BiVSe₄ [P6̄m2, no. 187] was studied in HSE, where its maximum spin magnetic moment on a single atom equals 1.350 μB.
Within MACE-MPA-0 (machine-learned potential), SnGe3O8 [P3m1] is found to have a volume per atom of 23.4 Å3/atom.
CdSn₅O₆ [Cm, no. 8] was studied in PBE+D3(BJ), where its volume per atom equals 17.4 Å3/atom.
ordered Ba₀.₅Sr₀.₅ZrO₃ [P4/mmm, no. 123] (ordered P4/mmm structure with 33% unlike-atom pairs) was studied in GGA-PBE (remark: doubtful: it includes the strain energy of another functional's geometry), where its total-energy difference E − E(ordered Fm3̄m) equals -3.521 meV/atom.